amorphous Ga₂O₃, O atom (bonded to 3 Ga; 2.93 Å from the defect) at interstitial H (charge -1; as a hydroxyl; nearest metals Ga at 2.4 Å, Ga at 2.5 Å, Ga at 2.8 Å, Ga at 3.0 Å and Ga at 3.0 Å) by LAK on r2SCAN geometries (remark: such values missed their lab check; a learned potential made the glass; metals trap two of the electrons; includes a lasting rearrangement of the glass) → quadrupole coupling C_Q of ¹⁷O 4.89 MHz